Computed values

Calculations on an O atom (bonded to 1 In, 2 Ga and 1 Zn; 3.29 Å from the defect) at an O vacancy holding one H (charge -1; as H on metal; the missing O was bonded to 1 In, 1 Ga and 1 Zn; nearest metals Ga at 1.8 Å, Zn at 2.1 Å, In at 2.6 Å, Zn at 2.7 Å and Zn at 3.3 Å) in amorphous InGaZnO4 (a-InGaZnO4) with r2SCAN (remark: such values missed their lab check; a learned potential made the glass; it may ionize in a larger cell; metals trap two of the electrons, and in HSE06 such forms are almost never as stable as charge +1; includes a lasting rearrangement of the glass) yield a ¹⁷O NMR quadrupolar coupling parameter C_Q of -2.60 MHz and an electric field gradient asymmetry parameter of 0.66.
With r2SCAN, we obtain for a stack of amorphous SiO2 between TaN(001) electrodes with 4.0 more O per nm² (remark: one small model of the interface) a Bader charge transfer to the electrode per interface area, in electrons gained of -4.88 per nm².
Calculations on a substitutional nitrogen impurity on a host site 0.8 Å below the stepped (10-15) face of ruthenium (N relaxes off the site) with rev-vdW-DF2 (remark: metastable, as a structure with a displaced host atom lies over 1 eV lower) yield a h_N above the clean-surface top atomic plane of 0.57 Å, a distance of N from the ideal lattice position of 2.20 Å, a shortest d(N–Ru) of 1.79 Å, a Bader charge of the nitrogen atom of -0.74 e and a largest atomic displacement in the host lattice of 0.18 Å.
Calculations on the reaction O-H* + Ru(dmbd)(CO)3 → O-Ru(CO)3(dmbd·H)* (Ru(dmbd)(CO)3 = tricarbonyl(2,3-dimethylbutadiene)ruthenium) at a full inhibitor layer of acetic acid (bound by AcOH + OH* → C2H3O2* + H2O; 3.4 per nm²) on amorphous SiO2 surface with an OH density of 4.1 nm⁻² (1.45 nm² cell) with ωB97M-V//r2SCAN+rVV10 (remark: not checked against measurements; one patch of a glass that a learned potential made; the slab has a lower form) yield a transition-state energy relative to the separated reactants of 2.00 eV, an energy barrier with respect to the adsorbed state of 2.84 eV and an adsorbed-product state energy with respect to the isolated reactants of 0.21 eV.
Calculations on the elementary step CH2CNHC* + * → CH2CNC* + H* on Co(0001) with harmonic transition-state theory on RPBE//rev-vdW-DF2 yield a log10 k_fwd (s⁻¹) at 200 °C of 2.3, a log10 k_fwd (s⁻¹) at 300 °C of 4.2, a log10 k_fwd (s⁻¹) at 400 °C of 5.6 and a 300 °C reverse rate constant per site at unit coverages, log10(k/s⁻¹) of 3.0.
With rev-vdW-DF2//r2SCAN+rVV10, we obtain for tBuNHNH2 adsorbed on hydroxylated α-Al2O3(0001), with 15.3 bridging OH per nm² (coverage 0.73 per nm², intact) (remark: not checked against measurements) a ΔE_ads (negative means binding) of -0.85 eV.
Calculations on HfCp2Cl2 adsorbed on Si(100)-(2×1), with one OH and one H on each dimer, and every OH on the same side of the row (coverage 0.85 per nm², intact) with r2SCAN+rVV10 yield a Bader net charge on the adsorbed molecule or its fragments of 0.03 e and a vacuum level shift upon adsorption of -0.23 eV.
With r2SCAN-D4//rev-vdW-DF2, we obtain for Mn(CO)5I(cr) (molecular crystal, space group Cmcm, 2 formula units per primitive cell) (remark: the same calculation in rev-vdW-DF2 missed its lab check on differences between like compounds; melting and decomposition are ignored; this method overstates metal-organics' vapor pressures, on average over tenfold) a decimal logarithm of the saturated vapour pressure in Pa at -50 °C of -0.8, a decimal logarithm of the saturated vapour pressure in Pa at 0 °C of 2.2, a decimal logarithm of the saturated vapour pressure in Pa at 25 °C of 3.3, a decimal logarithm of the saturated vapour pressure in Pa at 50 °C of 4.2 and a solid–vapour equilibrium temperature at 1 Torr of 272 K.
Calculations on the Nb_{Si} defect in zinc-blende Ge0.5Si0.5 with r2SCAN yield a Bader charge on Nb for defect charge state q = +1 of 1.06 e, a Bader charge on Nb for defect charge state q = 0 of 0.98 e and a Bader charge on Nb for defect charge state q = -1 of 0.92 e.
Calculations on the tetragonal MoSi2(110) surface (Mo/Si-terminated) containing one B-on-Mo point defect 4.6 Å deep (B relaxes off the site) with RPBE on rescaled rev-vdW-DF2 geometries (remark: the same calculation in rev-vdW-DF2 missed its lab check on pure metals; metastable, as the impurity lies lower away from the site) yield a substitution energy of B for Mo (B referenced to gas-phase BH3 minus 3/2 H2, Mo to solid Mo) of 4.39 eV.
With RPBE on r2SCAN geometries, we obtain for a vacancy of Nb in amorphous NbN (mean over sites) (remark: not checked against measurements; a learned potential made the glass; sites were chosen for an easy hop of the host's atom) a Nb–vacancy exchange barrier for a neighbouring Nb atom of 1.44 eV.
With PBEsol, we obtain for a single Rh adatom on Rh(111) with In in a quarter of its top layer (remark: not checked against measurements; the added element's arrangement is assumed) an E_d (hopping, easiest direction) of 0.681 eV.
With r2SCAN+rVV10, we obtain for AlCl3 adsorbed on the bare (110) facet of Cu (coverage 0.93 per nm², intact) a substrate deformation energy E_def,sub of 0.11 eV, a molecular deformation energy on adsorption of 1.82 eV, an interaction term of the adsorption energy, with adsorbate and surface in their deformed geometries of -4.46 eV, a nonlocal dispersion contribution to the adsorption energy of -0.51 eV, a zero-point energy change upon adsorption (ΔZPE) of 0.00 eV and a maximum adsorbate vibrational wavenumber (harmonic approximation) of 450 1/cm.
Calculations on single Ca atom on freestanding 1H-MoS2 monolayer with one S vacancy in the top S layer with RPBE on r2SCAN+rVV10 geometries (remark: the same calculation in r2SCAN+rVV10 missed its lab check; an electronic state is unsure) yield a transition-state energy for penetration relative to the free atom of 4.13 eV and a transition-state energy for passing through the sheet, relative to an adatom on the pristine sheet of 4.88 eV.
Calculations on an atomic chlorine overlayer on the Si/Ti-terminated (131) surface of C54-phase TiSi2 (a < b < c setting) (1.11 nm² cell) with harmonic free energies on rev-vdW-DF2 (remark: not checked against measurements; rough, and ignores reactions; a lower bound, as no denser layer was counted) yield a θ_eq at 200 °C and 10 Pa Cl2 of 10.9 per nm², a θ_eq at 300 °C and 10 Pa Cl2 of 10.0 per nm² and a θ_eq at 400 °C and 10 Pa Cl2 of 10.0 per nm².
Calculations on the Au-Al compound AuAl2 [#225] (0.2 at.% excess Al) with RPBE + dilute-defect thermodynamics (remark: the same calculation in r2SCAN missed its lab check on diffusion in compounds; a lower path may exist) yield an effective diffusion activation energy at 300 °C, divacancy mechanism, including formation and migration terms of 3.49 eV.